formula  space group  system  theory  remark  ionization energy [eV]
CaYAgS3  P21/m  (100) surface, 7.3 Å film  r2SCAN  -  5.08
Cu₂InGaSe₂Te₂(100)  C2, no. 5  8.8 Å film  r2SCAN  -  4.78
Sn₂S₃Se  -  Bi_Se defect in a sheet, 1 in 6  r2SCAN+D3(BJ)-ATM  doubtful  6.18
BiAlO3  -  (001) film, about 10 Å thick (on the ordered crystal's own axes), with Y for the outermost Bi  HSE06  -  6.50
Ag₂HgGeSe₃Te(010)  Cm, no. 8  12.6 Å film  HSE06  -  6.17
BeCdSe₂(100)  Pna2₁, no. 33  13.5 Å film  PBEsol  -  5.86
Cu₂MoSe₄  P4̄2m, no. 111  2D sheet, 2 layers  LDA  -  5.44
ScPbIO₆(112̄0)  P312, no. 149  5.4 Å film  mBEEF  -  7.38
Sr₂CdAs₂(100)  Cmc2₁, no. 36  6.6 Å film  r2SCAN  -  3.93
Fr2Se3  Cmc21  (110) surface, 6.5 Å film  PBEsol  -  3.78
CsNa₂F₃(010)  Immm, no. 71  11.4 Å film  WC  -  6.00
MgCd₂STe₂(010)  Cm, no. 8  4.4 Å film  HSE06  -  6.35
BaAg₂GeS₄(001)  I222, no. 23  11.9 Å film  r2SCAN  -  5.12
Ba₂AgSbO₆(100)  I4/m, no. 87  5.6 Å film  PBEsol  -  5.28
BeTl₂SiTe₄  -  (100)-oriented slab, about 8 Å thick (on the ordered crystal's own axes)  HISS  -  5.94
PdSe₆I₂  P1̄, no. 2  2D sheet, 2 layers  HSE06+D3  -  6.26
HfSnS₃Se(110)  Imm2, no. 44  10.4 Å film  HSE12s  -  6.66
In2BP3  I-4m2  (100) surface, 7.5 Å film  mTASK  -  4.54
ScCuSnSe2Te  Cmcm  (110) surface, 11.3 Å film  r2SCAN+SOC  -  5.20
CsK₂At₃(101̄0)  P3̄m1, no. 164  4.5 Å film  PBEsol  -  4.95
Li₂CaBr₄(110)  C2/m, no. 12  16.2 Å film  TASK  -  7.49
Bi5SbS3Te6  -  Se substituting for Te (site 2 of 6) in a sheet, 1 in 12  PBEsol  doubtful  5.18
SrSbO₂Cl(010)  P2₁/m, no. 11  8.3 Å film  LDA  -  5.74
AcOH(110)  F4̄3m, no. 216  8.3 Å film  SCAN  -  4.37
HfSnS₄  -  2D sheet  LAK  -  7.23
CsScCdCl₆(112̄0)  P312, no. 149  13.3 Å film  MS-PBEl  -  7.39
Na3Ca2BiO6  Fddd  (001) surface, 5.0 Å film  LAK  -  4.10
ZrPt₂Se₄Te₂  Cm, no. 8  2D sheet, 1 layer  optB88-vdW  doubtful  4.84
InAlSe₃  -  neutral V_Se defect (next to 1 Al) in a sheet, 45-atom cell  MS1  doubtful  6.29
Si3Ge2Sn  Cm  (010) surface, 8.0 Å film, hydrogen-capped  BLYP  -  4.39
CoC₄N₂H₄Cl₂  Cmmm, no. 65  2D sheet, 2 layers  HISS  -  6.99
MgGaAs(100)  C2, no. 5  3.7 Å film  LDA  -  4.47